DFT results

Task: estimate the r2SCAN+SOC result for n-type carriers in Sr3Ca2Si2N6 (C2/c).
Answer: thermopower S with 1e+18 carriers/cm³ at 300 K -394 uV/K, thermopower S with 1e+19 carriers/cm³ at 300 K -205 uV/K and thermopower S with 1e+20 carriers/cm³ at 300 K -66 uV/K